First-principles data

formula  space group  system  method  result
hexagonal RhCo  P-6m2, #187  neutral point defect N_i, calculated in a cell of 36 atoms  PBE  density of states within about 0.4 eV of the Fermi energy 1.160 states/eV per atom; spin polarization ratio near the Fermi energy -21.09 %; largest local spin magnetic moment μ_spin 1.992 μB
orthorhombic Nb2TiC3(010)  Immm, #71  film thickness 6.7 Å  PBE  density of states within about 0.2 eV of the Fermi energy 0.257 states/eV per atom